Calculated properties

LaTa3O9 [C2/m], +1% uniaxial strain along [010] by PBE0@PBE => calculated smallest direct gap 5.012 eV
MoP [P-6m2], -1.2% biaxial strain in the (0001) plane by DFT (PBE) => average DOS within approximately ±0.2 eV of the Fermi level 0.376 states/eV per atom, mean magnitude of the group velocity on the Fermi surface 6.394 10⁵ m/s, strain energy Es 4.997 meV per atom, average in-plane stress (tensile positive) -4.657 GPa
GeBiSbSe4, 2D sheet by optB88-vdW (remark: doubtful) => E_vac − E_VBM 5.99 eV
Pd7Ga3 [C2/m], -3% biaxial strain in the (001) plane, other dimensions held by r2SCAN+D3(BJ)-ATM (remark: doubtful: the average over energy may be far from the value at the Fermi level itself, and can even change the other way) => average DOS within approximately ±0.2 eV of the Fermi level 0.258 states/eV per atom
Hf2N2ClBr [Pmm2] by DFT (PBE) (remark: doubtful: it includes the strain energy of another functional's geometry) => heat of formation -1.80 eV per atom
Ba3ZrTi2O9 [Pmm2] by HSEsol => calculated band gap 3.56 eV
NbMo3S8 [Imm2] by PBE+D3(BJ) => lattice parameter along the a axis 3.192 angstrom, unit-cell parameter b 23.85 angstrom, c-axis length 5.531 angstrom, calculated density 5.026 g/cm3, mean distance to the closest neighbouring atom 2.409 angstrom, min. Nb–1NN distance 2.435 angstrom
BaPbZr2O6 [I-42m] by r2SCAN meta-GGA => orientationally averaged effective hole mass (harmonic average) 1.217 m_0
NaBiHf2O6 [P4mm] by PW91 (remark: doubtful: it includes the strain energy of another functional's geometry) => heat of formation -2.62 eV per atom
PtSO [R3m] by PBE+D3(BJ) (remark: without LO-TO splitting) => highest phonon wavenumber at q = 0 (without LO–TO splitting) 447 cm-1
Mn2NiAuSb2 [R3m], at 4 GPa by DFT (PBEsol) => average DOS within approximately ±0.2 eV of the Fermi level 0.320 states/eV per atom, spin polarisation of the electronic states near the Fermi level 10.21 %, max. atomic spin moment ms 3.800 Bohr magnetons
LuAgPF [R3m] by PBE+D3(BJ) (remark: doubtful) => orientationally averaged effective hole mass (harmonic average) 0.277 m_0